First-principles data

## Ba2(O2)(OH)2 in P2_1/c
r2SCAN results
theoretical band gap E_g: 3.36 eV